Computed values

With r2SCAN, we obtain for Cd1 Dy1 Ga1 in P63mc, hexagonal an electron-phonon resistivity at 300 K of 23 micro-ohm cm.
With r2SCAN, we obtain for Mo8 N1 O15 in P-1, triclinic a spectral bandwidth of optical hyperbolicity of 0.00 eV, a chroma √(a*² + b*²) of 13, a CIELAB L* of 52, an a* (CIE 1976 L*a*b*) of 13, a CIE b* of 0.0 and a minimum plasma energy over polarizations of 1.66 eV.
With r2SCAN, we obtain for Cu3 Ge15 O26 in Pm, monoclinic an atomic volume of 10 Å3/atom.
Calculations on I3 Sb2 Tl1 in C2/m, monoclinic with r²SCAN+rVV10 yield an atomic volume of 39 Å3/atom.
Calculations on S8 Ta1 Tc1 W2 in Cmcm, orthorhombic with HSE06+D3 yield a calculated electronic band gap of 1.0 eV.
Calculations on the (010) surface of BaBeSiSe4 in Ama2 with r2SCAN yield a surface energy γ of 0.4 J m-2.
With DD-RSH-CAM, we obtain for Be1 S1 Si2 in R3m, rhombohedral a calculated DD-RSH-CAM direct–fundamental gap difference E_g,dir − E_g of 1.15 eV.
Calculations on Mo2 O1 in C2/m, monoclinic with r2SCAN yield an atomic volume of 12 Å3/atom.